DFT results

SiF$_{4}$/NH-terminated TiN(111), NH filling the next N layer, coverage 1.08 per nm², intact; r2SCAN+rVV10 (remark: an idealized termination); net atoms-in-molecules (Bader) charge on the adsorbate -0.03 e; change in work function on adsorption (ΔΦ) 0.07 eV
SiH2(NEt2)2 adsorbed on hydroxylated bixbyite Y2O3(111), with 3.1 bridging OH per nm², coverage 0.52 per nm², intact; r2SCAN+rVV10; net atoms-in-molecules (Bader) charge on the adsorbate -0.02 e; adsorption-induced change in vacuum level, ΔE$_{vac}$ 0.24 eV
cyclo[CH2CH2CH2CHCH2CH2CHCH] adsorbed on Cu(111); rev-vdW-DF2; net QTAIM charge on the adsorbate -0.22 e; ΔΦ$_{ads}$ at an area of 0.9 nm² per adsorbate -0.90 eV; top harmonic vibrational frequency of the adsorbed species 2990 1/cm
SiH$_{4}$ on amorphous SiO$_{2}$ (4.1 F per nm²), coverage 0.69 per nm², intact; r2SCAN+rVV10 (remark: one small patch, and a learned potential made the glass; the surface is metastable, as it has a lower form); net atoms-in-molecules (Bader) charge on the adsorbate 0.02 e; adsorption-induced change in vacuum level, ΔE$_{vac}$ -0.02 eV